Relaxed structures from a DFT study of W on Si's site at the C core of the 90° Shockley partial in SiC (F-43m)

They can include metastable forms and reference structures, such as a clean host or a free molecule. Learned potentials proposed many of the starting structures, and made any amorphous part.

The defect in the perfect supercell (C288Si287W, charge +2), relaxed in r2SCAN:
576
Lattice="16.0065 -15.0911 0 16.0065 15.0911 0 0 0 12.3218" pbc="T T T"
C 16.007 -13.203 0
Si 17.787 -12.575 0
C 12.449 -10.688 0
C 17.785 -10.689 0
Si 14.228 -10.059 0
Si 19.56 -10.064 0.001
C 8.893 -8.174 0
C 14.227 -8.174 0
C 19.562 -8.175 0
Si 21.332 -7.553 0.006
Si 10.671 -7.544 0
Si 16.004 -7.545 0
C 10.671 -5.659 0
C 16.005 -5.659 0
C 21.331 -5.661 0.002
Si 7.116 -5.031 0
Si 12.448 -5.031 0
Si 17.778 -5.029 0
Si 23.077 -5.013 0.049
C 7.115 -3.144 0
C 12.449 -3.145 0
C 17.783 -3.144 0
C 23.114 -3.139 0.003
C 28.463 -3.14 0.003
Si 3.563 -2.515 0
Si 8.893 -2.518 0
Si 14.226 -2.517 0
Si 19.554 -2.511 0.001
Si 24.868 -2.479 0.049
C 3.558 -0.629 0
C 8.893 -0.63 0
C 14.228 -0.63 0
C 19.562 -0.628 0
C 24.897 -0.617 0.003
C 30.237 -0.625 0
Si 0.008 0.005 0.001
Si 5.337 -0.003 0
Si 10.671 -0.006 0
Si 16.004 -0.001 0
Si 21.335 0.007 0.001
Si 26.681 0.013 0.006
C 5.335 1.885 0
C 10.671 1.884 0
C 16.006 1.886 0
C 21.341 1.888 0
C 26.678 1.889 0
Si 7.113 2.505 0.001
Si 12.451 2.505 0.001
Si 17.784 2.516 0
Si 23.117 2.522 0
Si 28.458 2.521 0.001
C 7.112 4.398 0
C 12.451 4.397 0.001
C 17.785 4.402 0
C 23.12 4.403 0
Si 8.89 5.006 0.003
Si 14.233 5.024 0
Si 19.564 5.032 0
Si 24.899 5.034 0
C 8.891 6.909 0.003
C 14.229 6.916 0
C 19.564 6.917 0
Si 10.677 7.477 0.009
Si 16.015 7.543 0
Si 21.344 7.547 0
C 16.011 9.432 0.001
C 21.343 9.432 0
Si 12.515 10.078 0.009
Si 17.795 10.062 0.001
C 17.788 11.948 0
Si 14.25 12.587 0.003
C 10.703 9.409 0.055
Si 15.119 -12.573 1.541
C 15.117 -10.689 1.54
C 20.452 -10.69 1.54
Si 11.56 -10.058 1.541
Si 16.894 -10.061 1.541
C 11.56 -8.174 1.54
C 16.895 -8.175 1.54
C 22.23 -8.175 1.54
Si 8.004 -7.544 1.54
Si 13.338 -7.545 1.54
Si 18.668 -7.547 1.542
C 8.004 -5.659 1.54
C 13.338 -5.66 1.54
C 18.67 -5.66 1.54
C 24.005 -5.66 1.546
Si 9.782 -5.031 1.54
Si 15.114 -5.03 1.54
Si 20.436 -5.027 1.55
C 4.448 -3.144 1.54
C 9.782 -3.145 1.54
C 15.116 -3.144 1.54
C 20.448 -3.143 1.541
C 25.788 -3.139 1.546
Si 6.227 -2.517 1.54
Si 11.56 -2.518 1.54
Si 16.891 -2.514 1.54
Si 27.574 -2.503 1.549
C 0.891 -0.628 1.541
C 6.225 -0.629 1.54
C 11.56 -0.63 1.54
C 16.895 -0.629 1.54
C 22.229 -0.624 1.542
C 27.567 -0.627 1.541
Si 2.672 0.001 1.541
Si 8.004 -0.005 1.54
Si 13.338 -0.004 1.54
Si 18.67 0.003 1.54
Si 24.001 0.015 1.55
Si 29.351 0.007 1.542
C 2.668 1.887 1.54
C 8.003 1.884 1.541
C 13.339 1.885 1.541
C 18.674 1.887 1.54
C 24.009 1.891 1.541
C 29.346 1.888 1.54
Si 4.446 2.512 1.541
Si 9.782 2.505 1.541
Si 15.118 2.512 1.54
Si 20.45 2.519 1.54
Si 25.788 2.522 1.542
C 9.783 4.397 1.542
C 15.118 4.401 1.54
C 20.453 4.403 1.54
C 25.788 4.403 1.54
Si 6.221 5.023 1.542
Si 11.563 5.011 1.544
Si 16.899 5.029 1.54
Si 22.231 5.034 1.54
C 11.565 6.909 1.547
C 16.897 6.917 1.54
C 22.232 6.918 1.54
Si 7.995 7.535 1.549
Si 13.35 7.538 1.542
Si 18.679 7.546 1.54
C 13.347 9.43 1.547
C 18.676 9.432 1.541
Si 15.136 10.064 1.544
Si 20.457 10.061 1.54
C 15.121 11.948 1.542
Si 16.905 12.579 1.542
Si 25.764 -5.013 1.596
Si 22.214 -2.503 1.552
C 16.007 -13.204 3.08
Si 17.786 -12.576 3.081
C 12.449 -10.689 3.08
C 17.784 -10.69 3.08
Si 14.228 -10.059 3.081
Si 19.561 -10.063 3.081
C 8.893 -8.174 3.08
C 14.227 -8.174 3.08
C 19.562 -8.175 3.08
Si 10.671 -7.544 3.08
Si 16.003 -7.546 3.081
Si 21.335 -7.549 3.083
C 10.671 -5.659 3.08
C 16.004 -5.659 3.08
C 21.337 -5.659 3.081
Si 7.116 -5.03 3.08
Si 12.448 -5.031 3.08
Si 17.777 -5.029 3.082
Si 23.105 -5.026 3.093
C 7.115 -3.144 3.08
C 12.449 -3.145 3.08
C 17.782 -3.144 3.08
C 23.117 -3.142 3.082
C 28.457 -3.143 3.081
Si 3.562 -2.515 3.081
Si 8.893 -2.517 3.08
Si 14.226 -2.517 3.08
Si 19.554 -2.511 3.083
Si 24.89 -2.501 3.093
C 3.558 -0.629 3.081
C 8.893 -0.63 3.08
C 14.228 -0.63 3.08
C 19.561 -0.627 3.081
C 24.898 -0.624 3.082
C 30.235 -0.628 3.081
Si 0.004 0.003 3.081
Si 5.337 -0.002 3.081
Si 10.671 -0.005 3.081
Si 16.004 -0.001 3.08
Si 21.335 0.008 3.083
Si 26.678 0.008 3.083
C 5.336 1.886 3.08
C 10.672 1.884 3.081
C 16.006 1.886 3.08
C 21.341 1.889 3.081
C 26.678 1.888 3.08
Si 7.113 2.51 3.081
Si 12.451 2.507 3.081
Si 17.784 2.516 3.08
Si 23.117 2.522 3.082
Si 28.457 2.52 3.081
C 7.114 4.401 3.08
C 12.451 4.399 3.082
C 17.785 4.402 3.08
C 23.12 4.404 3.08
Si 8.89 5.021 3.082
Si 14.232 5.026 3.081
Si 19.564 5.032 3.08
Si 24.899 5.034 3.081
C 8.893 6.916 3.081
C 14.229 6.916 3.081
C 19.564 6.917 3.08
Si 10.669 7.537 3.086
Si 16.013 7.544 3.081
Si 21.344 7.547 3.08
C 10.675 9.43 3.087
C 16.01 9.431 3.082
C 21.343 9.432 3.08
Si 12.458 10.066 3.087
Si 17.793 10.062 3.081
C 17.787 11.947 3.081
Si 14.236 12.581 3.082
Si 15.119 -12.573 4.621
C 15.117 -10.689 4.621
C 20.452 -10.69 4.621
Si 11.56 -10.058 4.621
Si 16.894 -10.061 4.621
C 11.56 -8.174 4.621
C 16.895 -8.175 4.621
C 22.23 -8.175 4.62
Si 8.004 -7.544 4.621
Si 13.338 -7.545 4.621
Si 18.669 -7.546 4.621
C 8.004 -5.659 4.621
C 13.338 -5.66 4.621
C 18.671 -5.659 4.621
C 24.008 -5.66 4.62
Si 9.782 -5.031 4.621
Si 15.113 -5.03 4.621
Si 20.441 -5.028 4.621
Si 25.781 -5.025 4.621
C 4.448 -3.144 4.621
C 9.782 -3.145 4.621
C 15.116 -3.144 4.621
C 20.449 -3.143 4.621
C 25.788 -3.142 4.621
Si 6.227 -2.516 4.621
Si 11.56 -2.518 4.621
Si 16.89 -2.514 4.621
Si 22.22 -2.507 4.621
Si 27.57 -2.507 4.621
C 0.89 -0.628 4.621
C 6.226 -0.629 4.621
C 11.561 -0.63 4.621
C 16.894 -0.628 4.621
C 22.229 -0.626 4.621
C 27.567 -0.627 4.621
Si 2.671 0 4.621
Si 8.004 -0.004 4.621
Si 13.339 -0.004 4.62
Si 18.669 0.003 4.621
Si 24.004 0.01 4.621
Si 29.349 0.005 4.621
C 2.668 1.886 4.621
C 8.004 1.885 4.621
C 13.34 1.885 4.62
C 18.673 1.888 4.621
C 24.009 1.89 4.621
C 29.345 1.887 4.621
Si 4.446 2.513 4.621
Si 9.782 2.508 4.62
Si 15.118 2.512 4.62
Si 20.45 2.519 4.621
Si 25.788 2.521 4.621
C 9.782 4.4 4.62
C 15.118 4.401 4.62
C 20.453 4.403 4.621
C 25.788 4.403 4.621
Si 6.222 5.025 4.621
Si 11.561 5.022 4.62
Si 16.898 5.029 4.62
Si 22.231 5.034 4.621
C 11.562 6.915 4.62
C 16.897 6.917 4.62
C 22.232 6.918 4.621
Si 7.997 7.541 4.621
Si 13.344 7.542 4.62
Si 18.678 7.546 4.621
C 13.341 9.431 4.62
C 18.676 9.432 4.621
Si 15.125 10.063 4.621
Si 20.457 10.061 4.621
C 15.119 11.947 4.621
Si 16.902 12.578 4.621
Si 23.105 -5.026 6.148
Si 24.89 -2.502 6.149
C 16.007 -13.204 6.161
Si 17.786 -12.576 6.16
C 12.449 -10.689 6.161
C 17.784 -10.69 6.161
Si 14.228 -10.059 6.161
Si 19.561 -10.063 6.16
C 8.893 -8.174 6.161
C 14.227 -8.174 6.161
C 19.562 -8.175 6.161
Si 10.671 -7.544 6.161
Si 16.003 -7.546 6.16
Si 21.335 -7.549 6.158
C 10.671 -5.659 6.161
C 16.004 -5.659 6.161
C 21.337 -5.659 6.16
Si 7.116 -5.03 6.161
Si 12.448 -5.031 6.161
Si 17.777 -5.029 6.16
C 7.115 -3.144 6.161
C 12.449 -3.145 6.161
C 17.782 -3.144 6.161
C 23.117 -3.142 6.159
C 28.457 -3.143 6.16
Si 3.562 -2.515 6.16
Si 8.893 -2.517 6.161
Si 14.226 -2.517 6.161
Si 19.554 -2.511 6.159
C 3.558 -0.629 6.161
C 8.893 -0.63 6.161
C 14.228 -0.63 6.161
C 19.561 -0.627 6.161
C 24.898 -0.624 6.16
C 30.235 -0.628 6.161
Si 0.004 0.003 6.16
Si 5.337 -0.002 6.161
Si 10.671 -0.005 6.16
Si 16.004 -0.001 6.161
Si 21.335 0.008 6.159
Si 26.678 0.008 6.158
C 5.336 1.886 6.161
C 10.672 1.884 6.16
C 16.006 1.886 6.161
C 21.341 1.889 6.161
C 26.677 1.888 6.161
Si 7.113 2.51 6.16
Si 12.451 2.507 6.16
Si 17.784 2.516 6.161
Si 23.117 2.522 6.16
Si 28.457 2.52 6.16
C 7.114 4.401 6.161
C 12.451 4.399 6.159
C 17.785 4.402 6.161
C 23.12 4.404 6.161
Si 8.89 5.021 6.159
Si 14.232 5.025 6.16
Si 19.564 5.032 6.161
Si 24.899 5.034 6.161
C 8.893 6.916 6.16
C 14.229 6.916 6.16
C 19.564 6.917 6.161
Si 10.669 7.537 6.155
Si 16.013 7.544 6.16
Si 21.344 7.547 6.161
C 10.675 9.43 6.153
C 16.01 9.431 6.159
C 21.343 9.432 6.161
Si 12.458 10.066 6.155
Si 17.793 10.062 6.16
C 17.787 11.947 6.16
Si 14.236 12.581 6.159
Si 25.764 -5.013 7.645
Si 15.119 -12.573 7.7
C 15.117 -10.689 7.701
C 20.452 -10.69 7.701
Si 11.56 -10.058 7.701
Si 16.894 -10.061 7.7
C 11.56 -8.174 7.701
C 16.895 -8.175 7.701
C 22.23 -8.175 7.701
Si 8.004 -7.544 7.701
Si 13.338 -7.545 7.701
Si 18.669 -7.547 7.699
C 8.004 -5.659 7.701
C 13.338 -5.66 7.701
C 18.67 -5.66 7.701
C 24.005 -5.66 7.695
Si 9.782 -5.031 7.701
Si 15.114 -5.03 7.701
Si 20.437 -5.027 7.692
C 4.448 -3.144 7.701
C 9.782 -3.145 7.701
C 15.116 -3.144 7.701
C 20.448 -3.143 7.7
C 25.788 -3.139 7.696
Si 6.227 -2.517 7.701
Si 11.56 -2.518 7.701
Si 16.891 -2.514 7.701
Si 22.214 -2.503 7.689
Si 27.574 -2.504 7.692
C 0.891 -0.628 7.701
C 6.225 -0.629 7.701
C 11.56 -0.63 7.701
C 16.895 -0.629 7.701
C 22.229 -0.624 7.7
C 27.567 -0.627 7.701
Si 2.672 0.001 7.701
Si 8.004 -0.005 7.701
Si 13.338 -0.004 7.701
Si 18.67 0.003 7.701
Si 24.001 0.014 7.692
Si 29.351 0.007 7.699
C 2.668 1.887 7.701
C 8.003 1.884 7.7
C 13.339 1.885 7.7
C 18.674 1.887 7.701
C 24.009 1.891 7.701
C 29.346 1.888 7.701
Si 4.446 2.512 7.7
Si 9.782 2.505 7.7
Si 15.118 2.512 7.701
Si 20.45 2.519 7.701
Si 25.788 2.522 7.7
C 9.783 4.397 7.699
C 15.118 4.401 7.701
C 20.453 4.403 7.701
C 25.788 4.403 7.701
Si 6.221 5.023 7.699
Si 11.564 5.011 7.697
Si 16.899 5.029 7.701
Si 22.231 5.034 7.701
C 11.565 6.909 7.694
C 16.897 6.917 7.701
C 22.232 6.918 7.701
Si 7.995 7.535 7.692
Si 13.35 7.538 7.699
Si 18.679 7.546 7.701
C 13.347 9.43 7.694
C 18.676 9.432 7.7
Si 15.136 10.064 7.697
Si 20.457 10.061 7.701
C 15.121 11.948 7.699
Si 16.906 12.579 7.7
C 16.007 -13.203 9.241
Si 17.787 -12.575 9.241
C 12.449 -10.688 9.241
C 17.785 -10.689 9.241
Si 14.228 -10.059 9.241
Si 19.56 -10.064 9.24
C 8.893 -8.174 9.241
C 14.227 -8.174 9.241
C 19.562 -8.175 9.241
Si 21.332 -7.553 9.235
Si 10.671 -7.544 9.241
Si 16.004 -7.545 9.241
C 10.671 -5.659 9.241
C 16.005 -5.659 9.241
C 21.331 -5.661 9.239
Si 7.116 -5.031 9.241
Si 12.448 -5.031 9.241
Si 17.778 -5.029 9.241
Si 23.077 -5.013 9.192
C 7.115 -3.144 9.241
C 12.449 -3.145 9.241
C 17.783 -3.144 9.241
C 23.114 -3.139 9.238
C 28.463 -3.14 9.238
Si 3.563 -2.515 9.241
Si 8.893 -2.518 9.241
Si 14.226 -2.517 9.241
Si 19.555 -2.511 9.24
Si 24.869 -2.479 9.193
C 3.558 -0.629 9.241
C 8.893 -0.63 9.241
C 14.228 -0.63 9.241
C 19.562 -0.628 9.241
C 24.897 -0.617 9.239
C 30.238 -0.625 9.241
Si 0.008 0.005 9.241
Si 5.337 -0.003 9.241
Si 10.671 -0.006 9.241
Si 16.004 -0.001 9.241
Si 21.335 0.007 9.24
Si 26.681 0.013 9.235
C 5.335 1.885 9.241
C 10.671 1.884 9.241
C 16.006 1.886 9.241
C 21.341 1.888 9.241
C 26.678 1.889 9.241
Si 7.113 2.505 9.241
Si 12.451 2.505 9.241
Si 17.784 2.516 9.241
Si 23.117 2.522 9.241
Si 28.458 2.521 9.24
C 7.112 4.398 9.241
C 12.451 4.397 9.24
C 17.785 4.402 9.241
C 23.12 4.403 9.241
Si 8.89 5.006 9.238
Si 14.233 5.024 9.241
Si 19.564 5.032 9.241
Si 24.899 5.034 9.241
C 8.891 6.909 9.238
C 14.229 6.916 9.241
C 19.564 6.917 9.241
Si 10.677 7.478 9.232
Si 16.015 7.543 9.241
Si 21.344 7.547 9.241
C 10.703 9.409 9.186
C 16.011 9.432 9.24
C 21.343 9.432 9.241
Si 12.515 10.078 9.232
Si 17.795 10.062 9.241
C 17.788 11.948 9.241
Si 14.25 12.587 9.238
Si 15.121 -12.571 10.781
C 15.117 -10.688 10.781
C 20.45 -10.691 10.781
Si 11.56 -10.058 10.782
Si 16.895 -10.06 10.781
C 11.56 -8.174 10.781
C 16.895 -8.174 10.781
C 22.222 -8.181 10.781
Si 8.004 -7.544 10.781
Si 13.338 -7.545 10.781
Si 18.669 -7.547 10.781
C 8.004 -5.659 10.781
C 13.338 -5.659 10.781
C 18.672 -5.659 10.781
C 23.946 -5.681 10.782
Si 9.782 -5.031 10.781
Si 15.114 -5.03 10.781
Si 20.438 -5.026 10.781
W 25.788 -5.03 10.781
C 4.448 -3.144 10.781
C 9.782 -3.145 10.781
C 15.116 -3.144 10.781
C 20.45 -3.143 10.781
C 25.788 -3.076 10.782
Si 6.227 -2.517 10.781
Si 11.56 -2.518 10.781
Si 16.891 -2.514 10.781
Si 22.215 -2.504 10.781
Si 27.626 -2.48 10.781
C 0.891 -0.627 10.781
C 6.225 -0.63 10.781
C 11.56 -0.63 10.781
C 16.895 -0.629 10.781
C 22.23 -0.627 10.781
C 27.57 -0.618 10.781
Si 2.672 0 10.781
Si 8.004 -0.006 10.781
Si 13.338 -0.004 10.781
Si 18.67 0.003 10.781
Si 24.001 0.013 10.782
Si 29.36 0.013 10.781
C 2.668 1.887 10.781
C 8.003 1.884 10.781
C 13.339 1.884 10.781
C 18.674 1.887 10.781
C 24.009 1.889 10.782
C 29.346 1.89 10.782
Si 4.446 2.51 10.781
Si 9.782 2.502 10.781
Si 15.118 2.512 10.781
Si 20.45 2.519 10.781
Si 25.788 2.522 10.782
C 9.782 4.397 10.781
C 15.118 4.401 10.781
C 20.453 4.403 10.781
C 25.788 4.403 10.781
Si 6.218 5.012 10.781
Si 11.565 5.006 10.781
Si 16.899 5.029 10.781
Si 22.231 5.034 10.781
C 11.565 6.909 10.781
C 16.897 6.917 10.781
C 22.232 6.918 10.781
Si 7.991 7.478 10.781
Si 13.353 7.535 10.781
Si 18.679 7.546 10.781
C 13.347 9.431 10.781
C 18.676 9.432 10.781
Si 15.142 10.064 10.781
Si 20.458 10.061 10.781
C 15.122 11.949 10.782
Si 16.907 12.58 10.781
